Computed values

1. Sr4LaFe4CrO15 in Cm, No. 8: DFT (r2SCAN) magnetic moment per atom 0.54 μB per atom
2. ZrOsAl in Amm2, No. 38: DFT (r2SCAN) volume 16.9 Å³ per atom